Computed values

According to DFT-LDA, a sheet of W3SeS5 (remark: doubtful: it includes the strain energy of another functional's geometry) has a mixing energy relative to isostructural WSe2 and WS2 sheets of -0.464 meV/atom.